First-principles data

A Ga atom (with a share of the trapped electrons; neighbours O at 1.86, 1.88 and 1.90 Å; nearest metal Ga at 2.43 Å; 4.04 Å from the defect) at interstitial H (charge -1; as a hydroxyl; nearest metals Ga at 2.5 Å, Ga at 2.5 Å, Ga at 2.6 Å, Ga at 3.0 Å and Ga at 3.1 Å) in amorphous GaZnO_x (Ga/Zn = 2/1) was studied in DFT-r2SCAN (remark: a learned potential made the glass; metals trap two of the electrons; includes a lasting rearrangement of the glass), where its Δns in the atomic sphere relative to the same atom without the defect equals 0.09.

Within DFT-r2SCAN, an In atom (with a share of the trapped electrons; neighbours O at 2.15, 2.26, 2.28 and 2.31 Å; nearest metal Zn at 2.63 Å; 3.48 Å from the defect) at interstitial H (charge -1; as a hydroxyl; nearest metals Zn at 2.5 Å, Zn at 2.5 Å, In at 2.6 Å, In at 2.9 Å and In at 3.1 Å) in amorphous InZnO_x (In/Zn = 1/1) (remark: a learned potential made the glass; it may ionize in a larger cell; metals trap two of the electrons, and in HSE06 such forms are almost never as stable as charge +1; includes a lasting rearrangement of the glass) is found to have a Δns in the atomic sphere relative to the same atom without the defect of 0.14.

Within DFT-r2SCAN, an In atom (with a share of the trapped electrons; neighbours O at 2.12, 2.13, 2.22 and 2.25 Å; nearest metal In at 2.85 Å; 1.96 Å from the defect) at an O vacancy (charge 0; the missing O was bonded to 3 In and 1 Zn; nearest metals In at 2.0 Å, In at 2.1 Å, In at 2.5 Å, Zn at 2.8 Å and In at 3.0 Å) in amorphous InZnO_x (In/Zn = 2/1) (remark: a learned potential made the glass; it may ionize in a larger cell) is found to have a Δns in the atomic sphere relative to the same atom without the defect of 0.09.

Within DFT-r2SCAN, a Ga atom (with a share of the trapped electrons; neighbours O at 1.89, 1.91 and 1.93 Å; nearest metal Ga at 2.58 Å; 1.56 Å from the defect) at an O vacancy holding one H (charge -1; as H on metal; the missing O was bonded to 1 In and 2 Ga; nearest metals Ga at 1.6 Å, Ga at 1.6 Å, In at 2.3 Å, In at 3.4 Å and Ga at 3.6 Å) in amorphous InGaO_x (In/Ga = 1/1) (remark: a learned potential made the glass; metals trap two of the electrons, and in HSE06 such forms are almost never as stable as charge +1) is found to have a Δns in the atomic sphere relative to the same atom without the defect of 0.07.

A Ga atom (with a share of the trapped electrons; neighbours O at 1.89, 1.90 and 2.03 Å; nearest metal In at 2.62 Å; 2.48 Å from the defect) at interstitial H (charge -1; as a hydroxyl; nearest metals Ga at 2.5 Å, Ga at 2.5 Å, Ga at 2.6 Å, Ga at 2.6 Å and Ga at 3.0 Å) in amorphous InGaO_x (In/Ga = 1/5) was studied in DFT-r2SCAN (remark: a learned potential made the glass; metals trap two of the electrons, and in HSE06 such forms are almost never as stable as charge +1), where its Δns in the atomic sphere relative to the same atom without the defect equals 0.15.

A Ga atom (with a share of the trapped electrons; neighbours O at 1.88, 1.89 and 1.90 Å; nearest metal In at 2.67 Å; 1.61 Å from the defect) at an O vacancy (charge 0; the missing O was bonded to 1 In, 1 Ga and 2 Zn; nearest metals Ga at 1.6 Å, In at 1.6 Å, Zn at 2.7 Å, Zn at 2.9 Å and Ga at 3.1 Å) in amorphous oxide with a metal composition of In:Ga:Zn = 1:1:2 was studied in DFT-r2SCAN (remark: a learned potential made the glass), where its Δns in the atomic sphere relative to the same atom without the defect equals 0.08.

Within DFT-r2SCAN, an In atom (with a share of the trapped electrons; neighbours O at 2.06, 2.09 and 2.31 Å; nearest metal Zn at 2.56 Å; 3.11 Å from the defect) at interstitial H (charge -1; as a hydroxyl; nearest metals Zn at 2.5 Å, Zn at 2.7 Å, In at 2.8 Å, Zn at 2.8 Å and In at 3.1 Å) in amorphous InZnO_x (In/Zn = 1/2) (remark: a learned potential made the glass; it may ionize in a larger cell; metals trap two of the electrons, and in HSE06 such forms are almost never as stable as charge +1; includes a lasting rearrangement of the glass) is found to have a Δns in the atomic sphere relative to the same atom without the defect of 0.18.